DFT results

Within PBEsol, LiHfPdGa in F-43m is found to have a m$_e$* of 1.07 m0.
Within r2SCAN, La2B2O4SeS in Cm is found to have a min. optical phonon freq. at Γ (imag. as negative) of 54.25 1/cm, an ε$_∞$ (isotropic average) of 3.646 and a direction-averaged n(0) of 1.909.
Within vdW-DF-cx, InSbTe$_3$ in R3m (+1.5% shear strain between [1-100] and [0001]) is found to have a density of states within about 0.2 eV of the Fermi energy of 0.095 states/eV per atom.
Within r2SCAN, Pt2Cu2AsPS4 in Cm (at 4 GPa) (remark: without LO-TO splitting) is found to have a highest Γ-point phonon frequency of 457 1/cm.